Simulation summary

Calculations on diffusion of interstitial He in zinc-blende BAs (neutral charge state) with HSE06 (remark: this method missed its lab check) yield an activation energy for 3D migration of 1.26 eV.
With RPA+ on HSE06's orbitals, we obtain for diffusion of interstitial H in anatase TiO₂ (1+ charge state) (remark: this method missed its lab check) an energy barrier for diffusion within the (0 0 1) plane of 0.54 eV.
With HSE06, we obtain for Fe migration by the interstitial mechanism in Al2O3 (θ-phase, charge +3, unpaired electrons: 5) (remark: this method missed its lab check) a ΔE_m ([0 1 0] direction) of 0.54 eV.
Calculations on Bi vacancy migration in stibnite-type Bi₂S₃ (ion charge: 3, path: the easiest) with r2SCAN+rVV10 on a learned potential's paths yield an E_m of 1.41 eV.
With RPA+ on HSE06's orbitals, we obtain for diffusion of interstitial Sb in zinc-blende BN (1- charge state) (remark: In earlier runs, with structures that HSE06 relaxed itself, its barrier was 5.65 eV, so r2SCAN's may not suit this or the later methods; this method missed its lab check) an activation energy for 3D migration of 5.58 eV.
Calculations on vacancy-mediated Zr diffusion on the Al sublattice in zinc-blende AlAs (2- charge state) with r2SCAN yield a migration barrier for 3D diffusion of 1.94 eV and a highest solute-jump saddle-point energy E_sp of 0.38 eV.
Calculations on B migration by the vacancy mechanism in LaRh2Zn2B (space group P4/mmm) (path: the easiest) with r2SCAN on a learned potential's paths yield an E_m of 2.19 eV.
Calculations on diffusion of interstitial Au in wurtzite BeO (1+ charge state) with r2SCAN yield a migration energy barrier E_m parallel to the (0 0 1) plane of 1.17 eV and an upper-bound estimate of the three-dimensional migration energy barrier of 1.32 eV.
With RPA+ on r2SCAN's orbitals, we obtain for diffusion of interstitial La in polar orthorhombic HfO₂ (3+ charge state) (remark: In r2SCAN a form with the displaced host atom further from the guest, or the host further rearranged, lies up to 0.3 eV below the lowest compact form; The r2SCAN search in 96 sites also met a path whose top is at only about 2.9 eV; this method missed its lab check) a ΔE_m ([0 0 1] direction) of 3.27 eV.
With RPA+ on r2SCAN's orbitals, we obtain for Cl migration by the interstitial mechanism in SnO2 (rutile, charge +1) (remark: this method missed its lab check) a ΔE_m ([0 0 1] direction) of 0.79 eV.
Calculations on diffusion of interstitial Ta in monoclinic ZrO₂ (2+ charge state, unpaired electrons: 1) with HSE06 (remark: this method missed its lab check) yield a ΔE_m ([1 0 1] direction) of 2.61 eV.
With r2SCAN, we obtain for diffusion of interstitial Sb in zircon-type ZrSiO₄ (1- charge state) a barrier to migration in the [0 0 1] direction of 0.39 eV and an upper-bound estimate of the three-dimensional migration energy barrier of 1.16 eV.
With HSE06, we obtain for Ni migration by the interstitial mechanism in SiC (4H, charge 0) (remark: this method missed its lab check) an energy barrier for diffusion within the (0 0 1) plane of 1.76 eV.
Calculations on vacancy-mediated S diffusion on the O sublattice in tetragonal SnO (2+ charge state) with HSE06 yield a migration energy barrier E_m parallel to the (0 0 1) plane of 0.74 eV and a highest solute-jump saddle-point energy E_sp of 0.18 eV.
With HSE06, we obtain for diffusion of interstitial H in cuprite Cu₂O (1+ charge state) (remark: this method missed its lab check) an activation energy for 3D migration of 0.19 eV.
Calculations on H migration by the interstitial mechanism in HfZrO4 (ordered ferroelectric, charge -1) with RPA+ on HSE06's orbitals (remark: this method missed its lab check) yield a ΔE_m ([0 0 1] direction) of 0.76 eV.
With RPA+ on r2SCAN's orbitals, we obtain for diffusion of interstitial Zn in zinc-blende GaAs (neutral charge state) an activation energy for 3D migration of 1.24 eV.
With RPA+ on r2SCAN's orbitals, we obtain for vacancy-mediated As diffusion on the N sublattice in wurtzite GaN (1+ charge state) (remark: this method missed its lab check) an activation energy for 3D migration of 4.48 eV.
Calculations on diffusion of interstitial H in β-Si₃N₄ (1- charge state) with r2SCAN (remark: this method missed its lab check) yield a ΔE_m ([0 0 1] direction) of 0.72 eV.
With HSE06, we obtain for diffusion of interstitial Sn in zinc-blende ZnS (2+ charge state) (remark: In r2SCAN a form with the displaced host atom further from the guest, or the host further rearranged, lies up to 0.2 eV below the lowest compact form; this method missed its lab check) an activation energy for 3D migration of 0.38 eV.
Calculations on Al migration by the vacancy mechanism in AlN (space group F-43m) (charge: 3, path: the easiest) with r2SCAN on a learned potential's paths yield an E_m of 2.31 eV.
Calculations on Zr migration by the vacancy mechanism in In2O3 (space group Ia-3) (bixbyite, on In's site, paired with a vacancy of In, charge -2) with r2SCAN yield a migration barrier for 3D diffusion of 2.73 eV and a highest solute-jump saddle-point energy E_sp of 2.73 eV.
With r2SCAN, we obtain for diffusion of interstitial Pt in fluorite-type CaF₂ (neutral charge state) a migration barrier for 3D diffusion of 0.84 eV.
With RPA+ on HSE06's orbitals, we obtain for diffusion of interstitial Pd in zinc-blende InP (neutral charge state) an activation energy for 3D migration of 0.55 eV.